Simulation summary

YLaO3 (P-3m1, trigonal), +3.6% biaxial strain in the (0001) plane by DFT-LDA → cell parameter a 3.897 Å, cell length c 10.99 Å, mass density 6.336 g/cm³, average nearest-neighbor distance ⟨dNN⟩ 2.331 Å, min. O–1NN distance 2.201 Å, longest O bond length in the first coordination shell 2.808 Å
L12 Pt3Mn by GGA-PBE → electronic density of states near the Fermi level (within about 0.2 eV) 0.802 states/eV per atom, spin polarisation of the electronic states near the Fermi level 22.35 %, c12 174.0 GPa, c44 111.1 GPa, maximum local spin moment 3.773 μB; vs experiment: ordered moment = 3.64 μB (Cu3Au type, for Mn)
Sn2GeSiO8 (Cmmm, orthorhombic) by SCAN → electron effective mass m* 0.23 m₀
SnMg3Se2Te2 (Pmmm, orthorhombic), +0.75% uniaxial strain along [001] by GGA-PBEsol → atomic volume 24.9 Å³/atom
AlGaAsSb (R3m, rhombohedral) by GGA-PBE → wavenumber of the lowest-lying optical phonon at the Brillouin zone centre (negative if imaginary) 52.05 1/cm
B2NSb (R3m, rhombohedral) by PET-OMAD-S (machine-learned potential) → atomic volume 11.8 Å³/atom
PtPdSbAs (P3m1, trigonal) by GGA-PBEsol → atomic volume 18.9 Å³/atom
BiHfSrKO6 (P4/nmm, tetragonal) by SevenNet-0 (machine-learned potential) → E_f -2.25 eV atom⁻¹
CdMg3Te4 (P-43m, cubic) by GGA-PBE → cell parameter a 6.535 Å, mass density 4.140 g/cm³, average nearest-neighbor distance ⟨dNN⟩ 2.824 Å, min. Cd–1NN distance 2.868 Å, longest Cd bond length in the first coordination shell 2.868 Å
K2MoCl6 (Fm-3m), +2.25% biaxial strain in the (111) plane, other dimensions held by GGA-PBE → magnetic moment per atom 0.22 μB per atom
CrNaP2S7 (C2, monoclinic) by HSE06 hybrid DFT → calculated E_gap 2.82 eV
PtK2H6 (Fm-3m, cubic) by GGA-PBEsol (remark: without LO-TO splitting) → highest-frequency Γ mode without LO–TO splitting 2105 1/cm
CSi3 (R-3m, rhombohedral) by GFN1-xTB (tight binding) → atomic volume 17.2 Å³/atom
AlRuLa2O6 (I4/m, tetragonal), -0.5% biaxial strain in the (001) plane by DFT-LDA → electronic density of states near the Fermi level (within about 0.2 eV) 0.464 states/eV per atom, spin polarisation of the electronic states near the Fermi level -69.71 %, maximum local spin moment 0.692 μB
Zr2HfBa3O9 (Cmmm, orthorhombic) by HSE06@PBE → calculated E_gap 5.07 eV
Sb2SeTe2, sheet, +1.2% biaxial strain in its plane by HSE06@PBE (remark: doubtful) → electron affinity 4.04 eV
Al6AgTiMo (P2, monoclinic), at 7.5 GPa by r2SCAN meta-GGA → electronic density of states near the Fermi level (within about 0.2 eV) 0.579 states/eV per atom
Hg2STe (P3m1, trigonal), +1% biaxial strain in the (0001) plane, other dimensions held by PET-OMat-S (machine-learned potential) → strain energy 1.740 meV/atom, average in-plane stress (tensile positive) 0.849 GPa
ScMo2Cr (P2/m), -2% biaxial strain in the (100) plane by GGA-PBEsol → cell parameter a 2.816 Å, cell length b 4.222 Å, cell length c 5.110 Å, mass density 8.014 g/cm³, average nearest-neighbor distance ⟨dNN⟩ 2.602 Å, min. Cr–1NN distance 2.578 Å
Ga2InN3 (P3m1, trigonal) by GGA-PBEsol → atomic volume 12.7 Å³/atom
Pb4S2SeTe (Cmmm, orthorhombic), +2% uniaxial strain along [010] by r²SCAN0 → calculated lowest direct bandgap 1.320 eV
HgIr4Mn2Ge (R-3m, rhombohedral), +3% biaxial strain in the (0001) plane, other dimensions held by GGA-PBEsol → magnetic moment per atom 1.02 μB per atom
Y2WN2O2 (P-6m2), at 2.5 GPa by r2SCAN meta-GGA → atomic volume 13.4 Å³/atom
WNb2Mo3Co7 (R3m) by GGA-PBE (remark: doubtful) → atomic volume 13.0 Å³/atom
FeSi-type RuGe by GGA-PBE → E_f -0.26 eV atom⁻¹
MoAsBr (R3m, rhombohedral) by GGA-PBE → electron effective mass m* 0.46 m₀
rutile SnO2 (P42/mnm), -0.8% biaxial strain in the (001) plane by rigid-ion Morse (force field) → strain energy 1.979 meV/atom, average in-plane stress (tensile positive) -3.345 GPa
HfSSe (P3m1, trigonal), +1% biaxial strain in the (0001) plane, other dimensions held by MACE-MPA-0+D3(BJ) (machine-learned potential) → strain energy 2.153 meV/atom, average in-plane stress (tensile positive) 1.479 GPa
LiTaS2 (P63/mmc, hexagonal) by GGA-PBEsol (remark: doubtful: the gap is so narrow that the bands may be crossed or inverted) → calculated lowest direct bandgap 0.723 eV
Zn2Mg2SSe3 (P3m1, trigonal), +0.5% biaxial strain in the (0001) plane by PET-MAD-S 1.6 (machine-learned potential) → atomic volume 23.8 Å³/atom
2H-GaSb by PBE+D3 → atomic volume 29.9 Å³/atom
LiInO (P4/mmm, tetragonal) by GGA-PBEsol → cell parameter a 2.983 Å, cell length c 4.461 Å, mass density 5.762 g/cm³, average nearest-neighbor distance ⟨dNN⟩ 2.150 Å